Simulation summary

[DFT (r2SCAN)] In3Se in Imm2: density ρ = 6.414 g/cc, mean nearest-neighbour distance = 2.847 Å, lattice parameter a = 4.112 Å, unit-cell parameter b = 11.33 Å, cell length c = 4.704 Å, average Se-site bond length (10 nearest neighbors) = 3.400 Å
[DFT-PBEsol] TlInZn2Bi2 in Cm: density ρ = 9.483 g/cc, mean nearest-neighbour distance = 2.801 Å, lattice parameter a = 11.80 Å, unit-cell parameter b = 16.33 Å, cell length c = 8.220 Å, lattice angle β of the conventional cell = 129.9 °
[DFT-PBEsol] NpCuAsO in P4/nmm: density ρ = 10.91 g/cc, mean nearest-neighbour distance = 2.353 Å, lattice parameter a = 3.804 Å, cell length c = 8.232 Å, average As-site bond length (4 nearest neighbors) = 2.427 Å
[DFT (r2SCAN)] Pt4Ni2Pd3 in Immm: density ρ = 15.65 g/cc, mean nearest-neighbour distance = 2.678 Å, lattice parameter a = 3.857 Å, unit-cell parameter b = 8.157 Å, cell length c = 8.207 Å, average Pt-site bond length (12 nearest neighbors) = 2.732 Å
[hybrid DFT (HSE06)] CsAcS2 in P63/mmc: density ρ = 5.037 g/cc, mean nearest-neighbour distance = 3.155 Å, lattice parameter a = 4.464 Å, cell length c = 16.20 Å, average S-site bond length (3 nearest neighbors) = 3.012 Å
[DFT-PBEsol] Be5Fe in F-43m, collinear AFM, moments changing sign from one (111) plane to the next: density ρ = 3.454 g/cc, mean nearest-neighbour distance = 2.149 Å; vs lab value: Be5Fe (phase not stated): density = 3.289 g/cm³ (X-ray density)
[DFT (r2SCAN)] Pb3SiSe in Imma: density ρ = 7.879 g/cc, mean nearest-neighbour distance = 2.908 Å, lattice parameter a = 7.435 Å, unit-cell parameter b = 9.310 Å, cell length c = 8.874 Å, mean first-shell distance at the Pb site = 2.989 Å
[DFT (r2SCAN)] Ni3AuCu2In2 in Amm2: density ρ = 10.81 g/cc, mean nearest-neighbour distance = 2.590 Å, lattice parameter a = 4.348 Å, unit-cell parameter b = 5.551 Å, cell length c = 9.291 Å, average In-site bond length (12 nearest neighbors) = 2.731 Å
[DFT-PBEsol] CrRh3 in Pm-3m, +1% isotropic strain within the (001) plane: density ρ = 11.33 g/cc, mean nearest-neighbour distance = 2.646 Å, smallest first-neighbour distance of rhodium = 2.646 Å, longest center-to-vertex distance in the Rh coordination polyhedron = 2.670 Å, lattice strain Δd/d_0 of the (001) planes = -0.839 %
[DFT (r2SCAN)] CuMoF6 in R-3: density ρ = 4.481 g/cc, mean nearest-neighbour distance = 1.951 Å, lattice parameter a = 4.979 Å, cell length c = 14.16 Å, average Mo-site bond length (6 nearest neighbors) = 1.935 Å
[DFT (r2SCAN)] ZnSc3AsTe4 in P1: density ρ = 4.274 g/cc, mean nearest-neighbour distance = 2.647 Å, lattice parameter a = 7.653 Å, unit-cell parameter b = 7.656 Å, cell length c = 11.68 Å, average Sc-site bond length (4 nearest neighbors) = 2.759 Å
[DFT (r2SCAN)] Hf5Ag3 in P4/mmm: density ρ = 12.57 g/cc, mean nearest-neighbour distance = 2.993 Å, lattice parameter a = 3.162 Å, cell length c = 16.07 Å, mean first-shell distance at the Ag site = 3.020 Å
[DFT (r2SCAN)] Ir2PtPd in P4/mmm: density ρ = 19.50 g/cc, mean nearest-neighbour distance = 2.736 Å, lattice parameter a = 2.754 Å, cell length c = 7.702 Å, average Pd-site bond length (12 nearest neighbors) = 2.748 Å
[DFT (r2SCAN)] ZnAl2C in R-3m: density ρ = 3.729 g/cc, mean nearest-neighbour distance = 2.172 Å, lattice parameter a = 3.087 Å, cell length c = 21.26 Å, average Zn-site bond length (2 nearest neighbors) = 2.517 Å
[DFT (r2SCAN)] V5MnOs4 in P4/mmm: density ρ = 13.50 g/cc, mean nearest-neighbour distance = 2.563 Å, lattice parameter a = 2.968 Å, cell length c = 14.95 Å, average Os-site bond length (8 nearest neighbors) = 2.597 Å
[DFT (r2SCAN)] Al4TaC5 in I4/m: density ρ = 5.797 g/cc, mean nearest-neighbour distance = 2.126 Å, lattice parameter a = 6.786 Å, cell length c = 4.340 Å, average Al-site bond length (6 nearest neighbors) = 2.152 Å
[r2SCAN+D3(BJ)] TaWS3Se in P3m1: density ρ = 7.735 g/cc, mean nearest-neighbour distance = 2.455 Å, lattice parameter a = 3.277 Å, cell length c = 24.92 Å, average Ta-site bond length (6 nearest neighbors) = 2.455 Å
[DFT-PBEsol] HfCd in P4/nmm: density ρ = 11.71 g/cc, mean nearest-neighbour distance = 3.032 Å, lattice parameter a = 3.032 Å, cell length c = 8.973 Å, average Cd-site bond length (14 nearest neighbors) = 3.256 Å
[DFT-PBEsol] Fe5Hg in Cmmm: density ρ = 10.54 g/cc, mean nearest-neighbour distance = 2.451 Å, lattice parameter a = 4.108 Å, unit-cell parameter b = 12.03 Å, cell length c = 3.060 Å, average Hg-site bond length (14 nearest neighbors) = 2.744 Å
[r2SCAN+rVV10] Sc2Se2Te in R3m: density ρ = 4.836 g/cc, mean nearest-neighbour distance = 2.736 Å, lattice parameter a = 3.925 Å, cell length c = 28.99 Å, average Sc-site bond length (6 nearest neighbors) = 2.782 Å
[DFT (r2SCAN)] TiVIr6 in P-6m2: density ρ = 18.51 g/cc, mean nearest-neighbour distance = 2.691 Å, lattice parameter a = 5.446 Å, cell length c = 4.374 Å, average V-site bond length (12 nearest neighbors) = 2.705 Å
[HSE06+D3] SiCl4 in I-43m: density ρ = 1.539 g/cc, mean nearest-neighbour distance = 2.016 Å, lattice parameter a = 7.158 Å, mean first-shell distance at the Cl site = 2.016 Å; vs lab value: SiCl4 (phase not stated): density = 1.9 g/cm³ (176 K, solid)
[r2SCAN+rVV10] TiMo2S6 in P-31m: density ρ = 4.393 g/cc, mean nearest-neighbour distance = 2.407 Å, lattice parameter a = 5.660 Å, cell length c = 5.887 Å, average Mo-site bond length (6 nearest neighbors) = 2.422 Å
[DFT (r2SCAN)] NiAg2Cu2Ir2 in P1, P1-type order, 46% pairs of dissimilar atoms: density ρ = 13.51 g/cc, mean nearest-neighbour distance = 2.547 Å, lattice parameter a = 4.778 Å, unit-cell parameter b = 7.034 Å, cell length c = 7.077 Å